Computed values

Formula & Symmetry & Method & Remark & Result \\
\hline
inverse spinel cadmium stannate & Imma & GLLB-SC & doubtful & hole conductivity effective mass (directional harmonic mean) 2.269 m_0 \\
SnCdO2 & Cm & rev-vdW-DF2 & - & ΔE$_f$ -1.2 eV per atom \\
HfMoO$_5$ & Pm & HSE06@PBE & - & theoretical VBM–CBM gap 2.3 eV \\
Ga$_2$TeSe & P-6m2 & PBE+D3(BJ) & without LO-TO splitting & maximum zone-center phonon frequency (no LO-TO splitting) 297 cm⁻¹ \\